Computed values

(10$\bar{1}$1) Ni$_2$Se$_3$ surface (space group R$\bar{3}$c, no. 167), 5.0 Å slab / HISS / E$_{vac}$ − E$_F$ 5.65 eV